First-principles data

| Formula | Space group | Case | Theory | Result |
|---|---|---|---|---|
| Rb2CaBrClI2 | No. 71 | - | PBEsol | shear sound speed (polycrystalline) 1.425 km/s; elastic Debye temperature θD 139.9 K |
| HfPtS2Se2 | No. 12 | - | rVV10 | min. optical phonon freq. at Γ (imag. as negative) -69.93 cm^-1 |
| TaWMo2P4 | No. 38 | - | r2SCAN | ρ(300 K) 22 μΩ·cm |
| D022 VPd3 | - | strained +1.5% in shear between [100] and [001] | PBEsol+SOC | density of electronic states g(E) within roughly 0.2 eV on either side of the Fermi level 0.856 states/eV per atom; largest atomic spin magnetic moment 0.497 Bohr magnetons; maximum absolute local orbital moment 0.005 Bohr magnetons |